When the (11-20) surface plane of ordered In0.5Al0.5P0.75As0.25 [#156] (t_film = 6.1 Å) is calculated with HSE06 hybrid DFT, the surface energy σ is 0.72 J/m2.
We ran HSE06 hybrid DFT on the (110) surface plane of Mg5Rh4In [#123] (t_film = 6.6 Å) (remark: doubtful: it includes the strain energy of another functional's geometry) and found that its surface energy σ is 1.44 J/m2.
When the (100) surface of SrMoO4 [Cmcm] (11.4 Å film) is calculated with HSE12 (remark: doubtful: it includes the strain energy of another functional's geometry), the surface energy σ is 0.23 J/m2.
When the (11-20) surface plane of Ti3VAl2N2 [#156] (t_film = 7.3 Å) is calculated with MS1 (remark: doubtful: it includes the strain energy of another functional's geometry), the surface energy σ is 2.33 J/m2.
When the (11-20) surface plane of ordered BaS0.25Se0.75 [#166] (t_film = 4.6 Å) is calculated with DFT (PBEsol), the surface energy σ is 0.54 J/m2.
We ran PBEsol+D3 on the (100) surface plane of ordered In0.2Al0.8N [#82] (t_film = 7.1 Å) (remark: doubtful: it includes the strain energy of another functional's geometry) and found that its surface energy σ is 3.86 J/m2.
We ran HSEsol on the (110) surface plane of Ta3W2Ru [#123] (t_film = 4.5 Å) (remark: doubtful: it includes the strain energy of another functional's geometry) and found that its surface energy σ is 3.35 J/m2.
We ran r2SCAN meta-GGA on the (100) surface plane of CaPt3P [#107] (t_film = 4.0 Å) and found that its surface energy σ is 1.19 J/m2.
When the (110) surface plane of Rb3BAs2 [#15] (t_film = 6.5 Å) is calculated with r2SCAN meta-GGA, the surface energy σ is 0.23 J/m2.
We ran MS0 on the (100) surface plane of BaMg2AgZn [#107] (t_film = 4.6 Å) (remark: doubtful: it includes the strain energy of another functional's geometry) and found that its surface energy σ is 0.67 J/m2.
When the (010) surface plane of Ba2Cu2BiS5 [#12] (t_film = 4.0 Å) is calculated with r2SCAN+D3(BJ)-ATM, the surface energy σ is 0.53 J/m2.
We ran PET-OMat-S (machine-learned potential) on the (001) surface plane of CrIrCo2 [#63] (t_film = 8.0 Å) and found that its surface energy σ is 2.45 J/m2.
When the (001) surface plane of Ag3Sn4 [#12] (t_film = 5.5 Å) is calculated with HSE12s (remark: doubtful: it includes the strain energy of another functional's geometry), the surface energy σ is 0.57 J/m2.
We ran MS-PBEl on the (101) surface plane of Mg8Bi [#139] (t_film = 12.1 Å) (remark: doubtful: it includes the strain energy of another functional's geometry) and found that its surface energy σ is 0.68 J/m2.
When the (001) surface plane of dinickel boride [#62] (t_film = 9.3 Å) is calculated with HSE06 hybrid DFT (remark: doubtful: it includes the strain energy of another functional's geometry), the surface energy σ is 2.13 J/m2.
When the (010) surface of RhPtGe2 [Pmn21] (11.1 Å film) is calculated with HSE03 (remark: doubtful: it includes the strain energy of another functional's geometry), the surface energy σ is 2.09 J/m2.
We ran PET-OMAD-S (machine-learned potential) on the (110) surface plane of ordered Ba0.5Sr0.5Al [#63] (t_film = 4.4 Å) and found that its surface energy σ is 0.57 J/m2.
We ran HSE12s on the (100) surface plane of NbMo2Al8 [#12] (t_film = 13.6 Å) (remark: doubtful: it includes the strain energy of another functional's geometry) and found that its surface energy σ is 2.20 J/m2.
When the (100) surface plane of Sc4SbTe3 [#139] (t_film = 8.7 Å) is calculated with HSE06 hybrid DFT (remark: doubtful: it includes the strain energy of another functional's geometry), the surface energy σ is 0.39 J/m2.
We ran HISS on the (100) surface plane of CoPdNi2 [#119] (t_film = 5.4 Å) (remark: doubtful: it includes the strain energy of another functional's geometry) and found that its surface energy σ is 1.18 J/m2.
When the (11-20) surface plane of Y2PTe [#166] (t_film = 8.1 Å) is calculated with r2SCAN meta-GGA, the surface energy σ is 1.18 J/m2.
We ran r2SCAN meta-GGA on the (100) surface plane of Rb2HgGeSe4 [#82] (t_film = 7.7 Å) and found that its surface energy σ is 0.19 J/m2.
When the (001) surface plane of diyttrium carbide [#227] (t_film = 10.2 Å) is calculated with r2SCAN+SOC, the surface energy σ is 0.92 J/m2.
When the (11-20) surface plane of MnFeNi2 [#160] (t_film = 3.7 Å) is calculated with DFT (PBEsol), the surface energy σ is 2.87 J/m2.
We ran DFT-LDA on the (100) surface plane of Rb2OsCl4Br2 [#139] (t_film = 10.7 Å) (remark: doubtful: it includes the strain energy of another functional's geometry) and found that its surface energy σ is 0.23 J/m2.
When the (100) surface plane of CaMnNiP2 [#119] (t_film = 3.8 Å) is calculated with MACE-MPA-0 (machine-learned potential), the surface energy σ is 1.24 J/m2.
When the (010) surface plane of ordered Mg0.5Cd0.5S0.25Te0.75 [#8] (t_film = 8.9 Å) is calculated with DFT (PBEsol), the surface energy σ is 0.32 J/m2.
We ran MACE-MPA-0 (machine-learned potential) on the (010) surface of CaWO4 [P2/c] (11.5 Å film) and found that its surface energy σ is 0.50 J/m2.
When the (010) surface of YSc5S6 [C2/m] (5.5 Å film) is calculated with r2SCAN+SOC, the surface energy σ is 1.09 J/m2.
When the (0001) surface plane of MgPd4Sn2 [#166] (t_film = 7.2 Å) is calculated with r2SCAN+SOC, the surface energy σ is 0.72 J/m2.
We ran PET-OMAD-S (machine-learned potential) on the (100) surface plane of CuZn2Al [#139] (t_film = 3.8 Å) and found that its surface energy σ is 1.21 J/m2.
We ran r2SCAN meta-GGA on the (11-20) surface plane of ordered Hg0.25Zn0.75S0.75Te0.25 [#156] (t_film = 10.0 Å) and found that its surface energy σ is 0.21 J/m2.